First-principles data

HSE06 predicts that oxygen vacancy near the a-Al$_{2}$O$_{3}$/a-InGa$_{3}$Zn$_{2}$O$_{8}$ interface (3.9 Å from interface 2 in a-InGa$_{3}$Zn$_{2}$O$_{8}$, coordinated by 2 Ga and 1 Zn) (remark: one site in one model; the glass itself may hold the carrier; a lower structure may be missing; this method missed its lab check) has a (+2/0) charge transition level above the VBM of amorphous InGa$_{3}$Zn$_{2}$O$_{8}$ of 2.62 eV, a CTL (+2/0) depth below the a-InGa$_{3}$Zn$_{2}$O$_{8}$ CBM of 0.24 eV, a (+2/0) charge transition level above the VBM of amorphous Al$_{2}$O$_{3}$ of 2.22 eV and a CTL (+2/0) depth below the a-Al$_{2}$O$_{3}$ CBM of 3.22 eV.

HISS gives an O vacancy with added 2 H near the interface of amorphous HfO2 on amorphous InGa3Zn2O8 (0.1 Å into the amorphous HfO2 from interface 2) (remark: one site in one model; one charge is only metastable; the glass itself may hold the carrier; includes a wider rearrangement of the stack; the same calculation in HSE06 missed its lab check) a (+2/0) charge transition level above the VBM of amorphous InGa$_{3}$Zn$_{2}$O$_{8}$ of 4.26 eV.